Calculated properties

LiSiON (Pca21) / r2SCAN / energy of formation: -2.0 eV per atom
indium bismuth phosphide In2BiP (#122), (110) surface plane / r2SCAN+rVV10 / surface energy: 0.6 J/m²
Bi3GeVMoO12 (#11) / HSE06 / theoretical least direct gap: 3.82 eV
LiBa2Mg2Al5N8 (#2) / G₀W₀@r2SCAN / theoretical band gap by G0W0: 4.03 eV
α-FeP4 (#14) / r2SCAN / density: 4.16 g/cm³ / energy above competing phases: 6 meV/atom / cohesive energy: 3.99 eV/atom [experiment: density 4.13 g/cm³ (monoclinic, 298 K, X-ray density)]
HfMnIr2 intermetallic (#225) / r2SCAN / density: 16.20 g/cm³ / energy above competing phases: 28 meV/atom / cohesive energy: 6.79 eV/atom / states at Fermi level: 0.19 per eV per atom
Li4Sr3Si2N6 (#12) / r2SCAN / volume: 13 Å³ per atom
silver iodide AgI (#129), (116) surface plane / r2SCAN+rVV10 (remark: perhaps lowered by a distortion) / surface energy: 0.3 J/m²
lithium silver fluoride LiAgF4 (#36) / HSE06 / theoretical least direct gap: 3.44 eV / theoretical band gap with spin-orbit coupling: 3.37 eV
Li12Ag12Cu10Se3I32(001) (#3) / r2SCAN / adsorption energy of H by r2SCAN: 1.02 eV / adsorption energy of CO by r2SCAN: -0.94 eV / adsorption energy of H less that of CO by r2SCAN: 1.95 eV
gallium aluminum nitride GaAl3N4 (#6), (011) surface plane / r2SCAN / surface energy: 2.3 J/m²
CaIn2SnN4 (Pmn21), (120) surface / r2SCAN+rVV10 / surface energy: 1.5 J/m²
Cs15NaPd8I16Cl32(10-1) (#5) / r2SCAN / surface energy: 0.1 J/m²
Ni6GeAsP (#190) / r2SCAN / energy of formation: -0.3 eV per atom
Be2B2PN5(321) (#5) / r2SCAN (remark: may be polar) / surface energy: 2.6 J/m²
cesium sodium bismuth oxide Cs2NaBiO3 (#198) / HSE06 / energy of formation: -1.3 eV per atom